Computed values

Crystal & Space group & Case & Functional & Result \\
\hline
Ta2Sc & No. 227 & - & DFT (LDA) & density of states within about 0.2 eV of the Fermi energy 2.079 states/eV per atom \\
Co3RhRu2Ta2 & No. 12 & - & DFT-PBEsol & density of states within about 0.2 eV of the Fermi energy 0.995 states/eV per atom; G_VRH 141.1 GPa; Young's modulus (Voigt–Reuss–Hill average) 363.2 GPa; Poisson's ratio (Voigt–Reuss–Hill average) 0.287; v_L (polycrystal) 5.936 km/s; polycrystalline transverse sound velocity 3.246 km/s \\
AlNb & No. 227 & keeping the WAl lattice & r2SCAN+SOC & density of states within about 0.2 eV of the Fermi energy 0.686 states/eV per atom \\
Ti3Pt & Pm-3n & - & SCAN+rVV10 & density of states within about 0.2 eV of the Fermi energy 1.151 states/eV per atom \\
ReMoTiS6 & No. 8 & at 4.5 GPa & BEEF-vdW & density of states within about 0.2 eV of the Fermi energy 0.205 states/eV per atom \\
HfZrO & P3m1 & +1.2% shear strain between [0001] and [1-100] & DFT-r2SCAN & density of states within about 0.2 eV of the Fermi energy 0.247 states/eV per atom; mean magnitude of the group velocity on the Fermi surface 6.195 10⁵ m/s; ħω_p (directional average) 4.218 eV; product of resistivity and electron mean free path, averaged over directions 18.82 10⁻¹⁶ Ω m²; strain energy E_s 0.793 meV per atom; τ_shear 1.343 GPa \\
IrAlCu6 & P4/mmm & - & DFT-PBEsol & density of states within about 0.2 eV of the Fermi energy 0.268 states/eV per atom \\
ScTe & P4/nmm & - & WC & density of states within about 0.2 eV of the Fermi energy 0.665 states/eV per atom; mean magnitude of the group velocity on the Fermi surface 3.677 10⁵ m/s \\